DFT results

crystal & symmetry & system & theory & remark & substitution energy [eV] \\
\hline
body-centered tetragonal Li3BN2 & - & O(N) center, 1-in-8 replacement & GGA-PBEsol & - & -1.00 \\
tetragonal HfZr2TiO8 & I-4 & Fe(Ti) center, 1-in-4 replacement & GGA-PBEsol & - & 7.32 \\
PtSeTe & P-3m1 & Nb substituting for Pt (next to 6 Te), 1 in 8 & GGA-PBE & - & 0.38 \\
rhombohedral Sb2STe2 & R3m & Se(S) center, 1-in-7 replacement & LDA & doubtful: it includes the strain energy of another functional's geometry & 0.07 \\
ZnTe & - & Cl(Te) center, 1-in-16 replacement & MACE-MPA-0 (machine-learned potential) & - & -0.33 \\
trigonal Ga2AlAsSb2 & P3m1 & Ge(Sb) center (next to 3 Al and 1 Ga), 1-in-8 replacement & GGA-PBEsol & doubtful & 0.61 \\
ScAlO3 & R3 & Zr substituting for Sc (site 2 of 2), 1 in 8 & GGA-PBEsol & doubtful & 2.39 \\
zinc blende ZnS & - & Br(S) center, 1-in-16 replacement & GGA-PBEsol & doubtful & 1.96 \\
monoclinic Ga3Sn & Cm & Zn(Ga) center (site 1 of 3), 1-in-24 replacement & revPBE & doubtful: it includes the strain energy of another functional's geometry & 0.07 \\
HfSiC2 & P63mc & Sb substituting for Si, under +0.8% of biaxial strain in the (0001) plane (on the ordered crystal's own axes), 1 in 8 & GGA-PBE & doubtful: it includes the strain energy of another functional's geometry & 2.44 \\
orthorhombic NbWMo2S8 & Pmm2 & Br(S) center (next to 1 Mo and 2 Nb), 1-in-16 replacement & vdW-DF-C09 & doubtful: it includes the strain energy of another functional's geometry & -0.17 \\
tetragonal CsRbCl2 & P4/mmm & Te(Cl) center, 1-in-16 replacement & PW91 & doubtful: it includes the strain energy of another functional's geometry & 3.89 \\
SnSi3C4 & P-43m & P substituting for Sn, 1 in 4 & GGA-PBEsol & - & -1.40 \\
trigonal Sr3ZrTi2O9 & P-3 & Nb(Ti) center, 1-in-6 replacement & GGA-PBEsol & doubtful & 1.47 \\
rhombohedral Hf3Si3N8 & R3 & Ge(N) center (next to 2 Si), 1-in-16 replacement & GGA-PBE & - & 4.25 \\
orthorhombic CdMg3SeTe3 & Pmm2 & Ga(Mg) center (next to 1 Se and 3 Te), 1-in-12 replacement & GGA-PBEsol & doubtful & 1.97 \\
trigonal W2Mo2S3Se5 & P3m1 & Sc(W) center (next to 6 Se), 1-in-6 replacement & PET-OMat-S+D3(BJ) (machine-learned potential) & - & -0.66 \\
orthorhombic ThNi & Pnma & Cu(Ni) center (site 2 of 2), 1-in-16 replacement & r²SCAN & - & 0.55 \\
rhombohedral InGaAsBi & R3m & Pb(In) center, 1-in-7 replacement & r2SCAN+rVV10 & - & 1.11 \\
trigonal ZrSnS4 & P3m1 & N(S) center (site 3 of 8), 1-in-24 replacement & PET-OMat-S+D3(BJ) (machine-learned potential) & - & 2.84 \\
orthorhombic Sc5InN6 & Cmmm & O(N) center (site 3 of 4), 1-in-12 replacement & GGA-PBE & - & -2.88 \\
trigonal Cd2SeTe & P3m1 & Bi(Te) center, 1-in-9 replacement & LDA & - & 1.76 \\
tetragonal In2AlAs3 & I-4m2 & Si(As) center (next to 2 Al and 2 In), 1-in-15 replacement & PBE+D3 & doubtful: it includes the strain energy of another functional's geometry & 1.80 \\
tetragonal IrAl2 & P4/mmm & Sn(Al) center, 1-in-16 replacement & GGA-PBE & - & 0.90 \\